With rev-vdW-DF2, we obtain for Pb adatom on a free-standing 1H-NbS2 monolayer containing a single top-layer S vacancy (relaxed adsorption geometry, approach from above, periodic sheet of 47 atoms) an E_vac − E_F on the atom's side of 5.74 eV.
With rev-vdW-DF2, we obtain for SiH3* on Mo(111) (periodic surface cell of 1.2 square nanometres) a WF at 0.8 per nm² of 4.34 eV, an average net Bader charge on each adsorbate at 0.8 nm^-2 of -0.67 e, a WF at 5.0 per nm² of 4.21 eV, an average net Bader charge on each adsorbate at 5.0 nm^-2 of -0.60 e, a WF at 5.8 per nm² of 4.07 eV and an average net Bader charge on each adsorbate at 5.8 nm^-2 of -0.59 e.
With rev-vdW-DF2, we obtain for atomic Cl overlayer on the Ni-Si co-terminated (111) face of NiSi (periodic surface cell of 1.16 square nanometres) (remark: the surface itself rearranges; may be far too high, as forms that rebuild the surface were set aside) a WF at 12.1 per nm² of 5.85 eV and an average net Bader charge on each adsorbate at 12.1 nm^-2 of -0.64 e.
With r2SCAN+rVV10, we obtain for O-adsorbed Pt(111) (θ = 30.0 O/nm², initially adsorbate-free surface) (in-plane supercell area: 0.80 nm2) (remark: a rebuilt layer, which a real surface needn't reach; r2SCAN+rVV10's magnetism here may be an artefact; this method missed its lab check on level shifts) a WF of 5.82 eV and a work function shift with respect to the unmodified surface of 0.03 eV.
Calculations on an adlayer of RuCp on Al-terminated RuAl(100) (periodic surface cell of 1.61 square nanometres) with rev-vdW-DF2 yield a WF at 2.5 per nm² of 3.66 eV, an average net Bader charge on each adsorbate at 2.5 nm^-2 of -1.61 e, a WF at 3.1 per nm² of 3.58 eV, an average net Bader charge on each adsorbate at 3.1 nm^-2 of -1.48 e, a WF at 3.7 per nm² of 3.49 eV and an average net Bader charge on each adsorbate at 3.7 nm^-2 of -1.39 e.
With rev-vdW-DF2, we obtain for CO/IrAl(110), Al/Ir-terminated surface (periodic surface cell of 1.02 square nanometres) (remark: a forced packing, past saturation) a WF at 12.7 per nm² of 5.25 eV, an average net Bader charge on each adsorbate at 12.7 nm^-2 of -0.26 e, a WF at 13.7 per nm² of 5.30 eV, an average net Bader charge on each adsorbate at 13.7 nm^-2 of -0.26 e, a WF at 15.6 per nm² of 5.32 eV and an average net Bader charge on each adsorbate at 15.6 nm^-2 of -0.27 e.
With PBEsol on rescaled r2SCAN geometries, we obtain for an isolated 0.47 nm thick (111) slab of Ag (space group Fm-3m) (2-atomic-layer-thick film) (remark: this method missed its lab check on elements' work functions) a work function Φ of 4.72 eV.
Calculations on Au grown pseudomorphically on Ru(0001) (3 monolayers) with r2SCAN+rVV10 yield a WF of 5.50 eV, a min. distance, first deposited layer to substrate ruthenium atoms of 2.88 Å, a Bader charge per atom in the first layer of -0.09 e, a size of the outermost atomic layer's Hirshfeld spin moment, per atom of 0.00 Bohr magnetons and a d-band center of the top layer relative to the Fermi level of -3.83 eV.
With DFT-PBEsol, we obtain for a freestanding [0001]-oriented nanowire, 1.05 nm in diameter, of Co (space group P63/mmc) (periodic cell containing 33 atoms) (remark: this method missed its lab check on elements' work functions) a work function Φ of 4.49 eV.
With rev-vdW-DF2, we obtain for CH* on Rh(211) (periodic surface cell of 1.07 square nanometres) a WF at 7.5 per nm² of 4.36 eV, an average net Bader charge on each adsorbate at 7.5 nm^-2 of -0.35 e, a WF at 9.4 per nm² of 4.19 eV, an average net Bader charge on each adsorbate at 9.4 nm^-2 of -0.33 e, a WF at 11.2 per nm² of 4.11 eV and an average net Bader charge on each adsorbate at 11.2 nm^-2 of -0.35 e.
Calculations on O-adsorbed cubic TaN(100) (θ = 20.8 O/nm², initially adsorbate-free surface) (in-plane supercell area: 0.77 nm2) with RPBE//r2SCAN+rVV10 (remark: a rebuilt layer, which a real surface needn't reach; r2SCAN+rVV10's magnetism here may be an artefact; the slab may be too thin; the starting surface has a lower form) yield a WF of 4.15 eV and a work function shift with respect to the unmodified surface of 1.20 eV.
Calculations on H-adsorbed Cu(100) (θ = 3.9 H/nm², initially adsorbate-free surface) (in-plane supercell area: 1.01 nm2) with r2SCAN+rVV10 (remark: this method missed its lab check on level shifts) yield a WF of 4.59 eV and a work function shift with respect to the unmodified surface of 0.00 eV.
With RPBE on rescaled PBEsol geometries, we obtain for an isolated 1.87 nm thick (111) slab of CoAl intermetallic (space group Pm-3m) (23 atomic planes thick, aluminum outermost on each side) (remark: this method missed its lab check on elements' work functions) a work function Φ of 4.50 eV.
With rev-vdW-DF2, we obtain for OH adlayer on the Al-terminated θ-CuAl2(001) surface (periodic surface cell of 1.46 square nanometres) (remark: lies above a mixture of thinner and denser layers in rev-vdW-DF2) a WF at 2.7 per nm² of 3.55 eV and an average net Bader charge on each adsorbate at 2.7 nm^-2 of -0.94 e.
With r2SCAN+rVV10, we obtain for Fe grown pseudomorphically on V(110) (1 ML) (remark: the slab's magnetism may be an artefact) a WF of 4.55 eV, a min. distance, first deposited layer to substrate vanadium atoms of 2.45 Å, a Bader charge per atom in the first layer of -0.29 e, a size of the outermost atomic layer's Hirshfeld spin moment, per atom of 2.55 Bohr magnetons and a d-band center of the top layer relative to the Fermi level of -1.06 eV.
With rev-vdW-DF2, we obtain for Cp/CoSi(100) (Co/Si-terminated) (periodic surface cell of 1.56 square nanometres) a WF at 5.1 per nm² of 4.48 eV and an average net Bader charge on each adsorbate at 5.1 nm^-2 of -0.18 e.